Crystal & Space group & Case & Functional & Remark & Calculated bandgap [eV] \\
\hline
SrNdGaO$_4$ (strontium neodymium gallium oxide) & Aem2 & start: r²SCAN & GW (G₀W₀@r²SCAN) & 4f levels left out & 5.84 \\
TiZnAl$_{17}$As$_{19}$ (titanium zinc aluminum arsenide) & P1 & - & HSE06 & - & 1.85 \\
ZnBe4Se5 & I-4 & - & r²SCAN+rVV10 & - & 3.12 \\
Bi$_2$NiO$_6$ (bismuth nickel oxide) & P4$_2$/mnm & - & r²SCANh & - & 0.47 \\
LiCuGa$_2$S$_4$ (lithium copper gallium sulfide) & I$\bar{4}$ & - & r2SCAN & - & 2.06 \\
Rb$_6$Cu$_3$MnTa$_2$Se$_4$S$_8$ & Fddd & - & HSE06 & - & 0.95 \\
Ac$_2$MgTiS$_6$ (actinium magnesium titanium sulfide) & P2$_1$/c & - & HSE06 & - & 1.96 \\
Sr6AlZr2Ge2TaO18 & I4/m & - & HSE06 & - & 5.39 \\
K4Pd3S2 & P-3m1 & - & HSE06 & - & 0.32 \\
Zn$_2$OH(OH) & Pmn2$_1$ & - & an optimally tuned hybrid with spin-orbit coupling & - & 4.23 \\
Ac$_3$BiSe$_3$ (actinium bismuth selenide) & R3c & - & HSE06 & - & 1.18 \\
Cu$_3$Ga$_2$IrO$_6$ (copper gallium iridium oxide) & C2/m & - & HSE06 & - & 2.40 \\
Cu$_2$CdSiSe$_4$ & I$\bar{4}$2m & - & DD-r²SCANH with spin-orbit coupling & - & 1.46 \\
Mg$_3$ZnIn$_8$S$_{16}$ (magnesium zinc indium sulfide) & P2/m & - & HSE06 & - & 1.93 \\
FeAl3 & P42/mnm & - & HSE06 & - & 0.65 \\
Be$_3$Ge$_2$SiAs$_6$ & Fdd2 & - & HSE06 & - & 1.41 \\